Simulation summary

| Crystal | Space group | Theory | Result |
|---|---|---|---|
| C15H10F3NO2 | P21 | r2SCAN+rVV10 | C 2p orbital occupancy per atom 2.7; centroid of the occupied C 2p PDOS (E_VBM = 0) -5.21 eV; H 1s orbital occupancy per atom 0.7; centroid of the occupied H 1s PDOS (E_VBM = 0) -5.68 eV; O 2p orbital occupancy per atom 4.3; centroid of the occupied O 2p PDOS (E_VBM = 0) -3.64 eV |
| CaZn3Sn4O12 | Im-3 | DFT-r2SCAN | B/G 2.27; longitudinal speed of sound 6.89 km/s; vt 3.63 km/s; mean sound speed 4.06 km/s; Debye temperature (ΘD) 535 K; minimum lattice thermal conductivity 1.5 W/(m K) |
| tetragonal MgIr₂Ga₂ | No. 127 | DFT-r2SCAN | absorption cross section per particle volume (C_abs/V) for a small sphere immersed in water, 400 to 700 nm 16 μm²/μm³; absorption cross section per particle volume (C_abs/V) for a small sphere immersed in water, 700 to 1350 nm 7.2 μm²/μm³ |
| monoclinic KSbPo₂ | No. 15 | r2SCAN+rVV10 shifted to the HSE06 gap | index of refraction for b-polarized light (589 nm) 3.20; n(589 nm) at 7° from the a axis 3.81; 589 nm index of refraction with vibration direction nearly normal to (001) 5.68 |
| monoclinic Hg₂SeO₂F₂ | No. 13 | r2SCAN+rVV10 | average atomic basin volume of mercury from Bader analysis 26.1 Å³; average atomic basin volume of selenium from Bader analysis 13.5 Å³; average atomic basin volume of oxygen from Bader analysis 13.2 Å³; average atomic basin volume of fluorine from Bader analysis 14.6 Å³ |
| cubic CsRb₂Bi | No. 225 | r2SCAN+rVV10 | calculated lowest direct energy gap with spin–orbit effects 0.61 eV |
| Th2Zn17-type Pr₂Fe₁₇ | No. 166 | DFT-r2SCAN | average QTAIM charge of Pr 1.41 e; average QTAIM charge of Fe -0.17 e |
| Ac2NpPuN6 | P21/c | r2SCAN shifted to the HSE06 gap | calculated E_onset − Eg 0.09 eV; photon energy at which the direct absorption coefficient reaches 10 μm⁻¹ 2.63 eV; 589 nm absorption coefficient due to k-conserving transitions 4.3 per μm; ideal solar cell efficiency η (thickness L = 0.5 μm, direct absorption) 21.2 % |
| tetragonal YPt₃Ga₄ | No. 123 | DFT-r2SCAN | plasma frequency 5.99 eV; rms Fermi velocity ⟨v_F²⟩^(1/2) 7.39 ×10⁵ m/s; ρ·λ 10.9 ×10⁻¹⁶ Ω m²; plasma frequency along the direction where it is lowest 5.07 eV; largest intraband plasma frequency 6.41 eV; resistivity–mean free path product along the best axis 9.59 ×10⁻¹⁶ Ω m² |
| Rb2InGaF6 | R-3 | r2SCAN shifted to the HSE06 gap | RI (long-wavelength limit) 1.62; ε_inf 2.63; refractive index at 589 nm 1.66; Δn(λ → ∞) 0.008; Δn(589 nm) 0.013; Abbe number 24 |
| monoclinic C₂H₃KN₄O₄ | No. 14 | r2SCAN+rVV10 | effective mass of electrons at an angle of 8° to [101] 11 m_0; effective mass of electrons at an angle of 6° to [101̄] 25 m_0; electron effective mass along the b axis 48 m_0 |
| CaCuGa | C2/m | DFT-r2SCAN | C44 29.4 GPa; C55 29.2 GPa; C66 33.2 GPa; C15 -2.5 GPa; C25 12.4 GPa; C35 -10.2 GPa |